Simulation summary

* Ga3Al2As2Sb3 (R3m): DD-RSH-CAM calculated energy band gap 0.86 eV
* Cd5ZnS4Te2 (P3m1): DFT-PBEsol (remark: without LO-TO splitting) ω_max(Γ) 307 1/cm